Q: What does ωB97M-V/C-PCM//B3LYP-D4 give for the reaction in which H2O2 oxidizes the Si-Si bond of the silicon model cluster Si(SiH3)(OH)2-SiH3 in water (2 additional explicit water molecules, 1 M etchant, stepwise oxidation) (remark: this method missed its lab check)?
A: The Gibbs energy of the reactant complex relative to the separated reactants (25 °C) is 18.0 kJ/mol, the Gibbs energy of the first intermediate relative to the separated reactants (adduct, 25 °C) is 90.8 kJ/mol, the Gibbs energy of the second intermediate relative to the separated reactants (adduct, 25 °C) is 41.8 kJ/mol, the Gibbs energy of the third transition state relative to the separated reactants (Si-O forms, Si-Si breaks, O-O breaks and H transfer, 25 °C) is 82.8 kJ/mol and the Gibbs energy of the product complex relative to the separated reactants (25 °C) is -539.4 kJ/mol.

Task: estimate the PBE0-D3(BJ) on r2SCAN+rVV10 geometries result for the reaction Si-O + H2S → Si-SH + H-O of one molecule with one Si-O bond in borophosphosilicate glass with three B and two P to 14 Si (modelled as Si28B6P4O75) (at one 1.61 Å bond picked as typical, with the attacked Si bonded to 4 O, and the leaving O to 2 Si at an angle of 150° to the bond) (remark: barely checked against measurements; the glass is a bond-switching model; probably about 0.2 eV too low, to judge by coupled cluster on molecules).
Answer: transition-state energy (relative to the free gas and the empty glass) 2.16 eV and activation barrier (from the molecule's lowest state beside the bond) 2.50 eV

Task: estimate the r2SCAN+rVV10 result for the etch step *OH + *OH → *O + H2O(g) (H2O forming from OH and a neighbouring OH; once the site has reacted with 2 HF) on bare rutile GeO2(110) (1.07 nm² cell) (remark: not checked against measurements; a better way to the gas may need less; sensitive to the slab's thickness; the initial surface may have a lower form).
Answer: overall barrier (largest rise from any state to a later one, desorption included) 3.45 eV

Task: estimate the optB86b-vdW on r2SCAN geometries result for K on Ti's site in TiC in Fm-3m (remark: not checked against measurements).
Answer: solution energy (against bulk K and bulk Ti) 11.35 eV

Task: estimate the r2SCAN on HSE06 geometries result for the complex formed by Au on a lattice site and a vanadium interstitial defect in silicon (Si) (charge +2, spin 1, about C2v symmetry, nucleus: Si with 4 Si at 2.35 to 2.36 Å, 4.8 Å from the atom with the most spin, mean of 2 alike).
Answer: net spin on the atom (in its Voronoi cell) -0.004 electrons

Q: What does r2SCAN+rVV10 give for the reaction 1/2 H2(g) → H(surface) on Ge(111):H with one H on every top-layer Ge atom, plus 6.4 adsorbed H per nm² (1.25 nm^2 surface supercell) (remark: this method missed its lab check on metals; a rebuilt layer, which a real surface needn't reach)?
A: The mean reaction energy (from zero up to this coverage) is 0.21 eV and the mean reaction energy (from 4.8 per nm² up to this coverage) is 0.20 eV.

Task: estimate the HSE06 result for N-on-O substitutional defect near the amorphous SiO2/amorphous InGaZnO4 heterointerface (d = 3.0 Å from interface 1 into a-InGaZnO4, first shell 1 Ga / 1 In / 2 Zn) (remark: one site in one model; one charge is only metastable; the glass itself may hold the carrier; includes a wider rearrangement of the stack; not converged with the cell's size; an unsure charge correction; this method missed its lab check).
Answer: transition level above valence band of amorphous InGaZnO4 (+5/+4) 3.23 eV, transition level below conduction band of amorphous InGaZnO4 (+5/+4) -0.61 eV, transition level above valence band of amorphous SiO2 (+5/+4) 3.60 eV and transition level below conduction band of amorphous SiO2 (+5/+4) 3.87 eV

Task: estimate the r2SCAN+rVV10 result for a normal Zr-O bond at the orthorhombic Hf0.5Zr0.5O2(100)/amorphous SiO2 interface (0.6 Å into the orthorhombic Hf0.5Zr0.5O2 from interface 1, total charge 0, reaction: Zr-O + H2O → Zr-OH + H-O) (remark: one path at one site in one model; not checked against measurements).
Answer: reaction energy (final less initial state) -0.36 eV

Task: estimate the DD-PBE0 on HSE06 geometries result for vanadium incorporated on the Ga sublattice in gallium(III) arsenide (GaAs) (charge -1, spin 3/2, about C3v symmetry, nucleus: As with 4 Ga at 2.44 to 2.45 Å, 6.31 Å from the atom with the most spin, mean of 3 alike).
Answer: net spin on the atom (in its Voronoi cell) 0.012 electrons

Task: estimate the transition-state theory on r2SCAN+rVV10 result for the reaction Si-H + HBr → Si-Br + H2 of one molecule with one Si-H bond in amorphous SiCN:H dielectric whose H atomic fraction is 21% (represented by Si46N32C26H28) (single site chosen for low TS energy, bond length: 1.49 Å, attacked Si coordination: 1 H + 3 C, leaving H coordination: 1 Si) (remark: not checked against measurements; the glass is a bond-switching model; this glass's gap and easiest reactions may be those of defects; no tunnelling or back reaction).
Answer: log10 of the rate constant in s⁻¹ (once the molecule is beside the bond, 400 °C) 7.6, log10 of the rate per bond in s⁻¹ (in equilibrium with the gas at 1 bar, 400 °C) 1.3, log10 of the rate constant in s⁻¹ (once the molecule is beside the bond, 900 °C) 10.0 and log10 of the rate per bond in s⁻¹ (in equilibrium with the gas at 1 bar, 900 °C) 3.4

Task: estimate the PBEsol result for a perovskite cell of 8 BaTiO3 units with co-substitution of 4 Ba by Sr and 4 Ti by Zr (constant-strain, single-domain values at 0 K for one stress-free quasirandom P1 structure, pseudocubic axes ordered a ≤ b ≤ c) (remark: the same calculation in r2SCAN+rVV10 missed its lab check; the cell is polar, so this may be a frozen ferroelectric's response).
Answer: lowest principal static permittivity 58.8, middle principal static permittivity 67.6 and highest principal static permittivity 81.3

Task: estimate the RPBE//rev-vdW-DF2 result for the reaction Rh(acac)(cod)* → Rh(cyclo[CH2CH2CHCHCH2CHCHCH])(acac)* + H* on Rh(111) precovered with 7.6 O per nm² (1.57 nm² cell, acac: acetylacetonate, cod: 1,5-cyclooctadiene) (remark: the layer has a lower arrangement that the search missed; the layer rearranges into a higher form than its reference, and a lower one may exist; the search may have missed a lower arrangement of the layer).
Answer: energy of the transition state relative to the gas-phase reactant 3.65 eV and energy of the transition state less that on the clean surface, both relative to the gas 2.09 eV